optB88-vdW//rev-vdW-DF2 gives SiCl4 adsorbed on the Si-terminated (111) face of CoSi2 after preadsorption of 6.3 CH2CHCH2 species per nm² (lateral cell area: 1.12 nm²) (remark: the same calculation in rev-vdW-DF2 missed its lab check on clean surfaces; the surface itself rearranges; the search may have missed a lower arrangement of the layer) an adsorption energy E_ads (negative = bound) of -0.62 eV and a change in adsorption energy relative to the clean surface (positive = weaker binding) of -0.11 eV.